Calculated properties

PBEsol+DMFT gives NbCo$_{2}$Pt (Fm-3m, no. 225) a largest lasting magnetic moment of any d shell in the paramagnetic regime of 0.723 μ_B, a largest equal-time local magnetic moment of any d shell of 1.753 μ_B and a ratio of the quasiparticle effective mass to the band mass of 2.175.
PBEsol+DMFT predicts that Mn3Sn2O2 (R-3m) has a largest lasting magnetic moment of any d shell in the paramagnetic regime of 2.155 μ_B and a largest equal-time local magnetic moment of any d shell of 2.712 μ_B.